First-principles data

| formula | symmetry | functional | CBM effective mass [m0] |
|---|---|---|---|
| K2CdH4 | I4/mmm, No. 139 | LDA | 0.35 |